Computed values

Al2SeS (R3m), neutral Al-on-S antisite, 28-atom cell, from the pure elements by MACE-MPA-0+D3(BJ) (machine-learned potential) => formation energy 3.73 eV
ordered MgGa0.5Al1.5O4 (P1), neutral O-site vacancy (site 7 of 8), 28-atom cell, from the pure elements by MACE-MPA-0+D3(BJ) (machine-learned potential) => formation energy 4.23 eV